| Crystal | Space group | Functional | Remark | Enthalpy of formation [eV per atom] |
|---|---|---|---|---|
| TaHfW2 | Fm-3m | WC | - | 0.05 |
| B8N3As4Sb | P3m1 | MACE-MPA-0 (machine-learned potential) | - | 0.26 |
| AuPF6 | C2/c | PBEsol | - | -1.99 |
| InB4P4Sb | Imm2 | MACE-MPA-0 (machine-learned potential) | - | -0.02 |
| Ni2Ti4Si3Ge | Amm2 | WC | doubtful: it includes the strain energy of another functional's geometry | -0.74 |
| GeCl2F | I4/mmm | MS-PBEl | - | -1.06 |
| Sn6NO | R-3 | r2SCAN+rVV10 | doubtful: it includes the strain energy of another functional's geometry | 0.18 |
| AlYSc2N4 | Cm | HSE06 | - | -1.71 |
| CuNi2Ru3 | P3m1 | LDA | doubtful: it includes the strain energy of another functional's geometry | 0.16 |
| Zn5MgSe6 | R32 | PBEsol | - | -0.61 |
| NiFe2Zr3 | I4/mmm | HSE06 | doubtful | -0.11 |
| In2Sc3Ga2P7 | I4mm | MACE-MPA-0 (machine-learned potential) | - | -0.57 |
| La2Ni2SnSiN2 | P4mm | PBEsol | - | -0.96 |
| In8Al | I4/mmm | PBEsol | - | 0.05 |
| Cu7Si2 | P-3m1 | WC | doubtful: it includes the strain energy of another functional's geometry | -0.04 |
| HfSe2 (hafnium diselenide) | R-3m | vdW-DF3-opt2 | - | -1.34 |
| Pt4Zr3Ge4 | Immm | SOGGA | doubtful: it includes the strain energy of another functional's geometry | -0.89 |
| AuRh2Y3 | P4/mmm | PBEsol | - | -0.82 |
| BiFeO4 | I4_1md | HSE06 | doubtful: it includes the strain energy of another functional's geometry | -1.00 |
| Y2TiIrSi2 | P-4m2 | PET-OMat-S (machine-learned potential) | - | -0.89 |
| PtPdRb2O4 | Amm2 | SevenNet-0 (machine-learned potential) | - | -0.96 |
| Cr3TiHf2C2 | P3m1 | LDA | doubtful: it includes the strain energy of another functional's geometry | -0.10 |
| Ge5MgSe4Te2 | Pmm2 | LDA | - | -0.18 |
| Pd3FeB4 | Pmm2 | r²SCAN | doubtful: it includes the strain energy of another functional's geometry | 0.01 |
| SnGa2Y3Ge | Cm | mBEEF | doubtful: it includes the strain energy of another functional's geometry | -0.79 |
| B4NP2Sb | P3m1 | mBEEF | - | 0.15 |
| Zn3HgSe3Te | Imm2 | HSE06 | - | -0.65 |
| Ti3Se | Cmcm | r²SCAN | - | -0.71 |
| TiHfSb | P-62m | r²SCAN | - | -0.55 |
| Mg2Al2O5 | P63/mmc | SCAN | doubtful: it includes the strain energy of another functional's geometry | -3.14 |
| NiPdPt2Si4 | Pm | BLYP | - | -0.40 |
| Tl3Ag5 | C2/m | SG4 | doubtful: it includes the strain energy of another functional's geometry | 0.11 |